{"formula": "LaMgO(BO3)", "sg": "Pnma", "xc": "hybrid DFT (HSE06)", "remark": "without LO-TO splitting", "highest Γ-point phonon frequency [cm⁻¹]": 1377}
{"formula": "NbSe₂Sn", "sg": "No. 187", "xc": "DFT (r2SCAN)", "smallest principal value of the plasma frequency tensor [eV]": 1.96, "max. eigenvalue of the ω_p tensor [eV]": 4.36, "root-mean-square Fermi speed ⟨v_F²⟩^(1/2) [10⁵ m/s]": 6.52, "resistivity × mean free path (ρλ) [10⁻¹⁶ Ω m²]": 27.6, "ρ_0λ along the optimal transport axis [10⁻¹⁶ Ω m²]": 21.2, "ρ_0λ along the worst transport axis [10⁻¹⁶ Ω m²]": 71.2}